Simulation summary

Task: estimate the r2SCAN+D4 result for KAg2PSe4 (I-42m).
Answer: mean electron effective mass 0.19 electron masses

Task: estimate the PBEsol result for BiCsLi2 (Pmmn, no. 59).
Answer: mean electron effective mass 0.13 electron masses

Task: estimate the HSE12s result for GeLiPSe (R3m, no. 160).
Answer: mean electron effective mass 0.13 electron masses

Q: What does WC give for MgRhTiTl (F-43m, no. 216)?
A: The mean electron effective mass is 1.26 electron masses.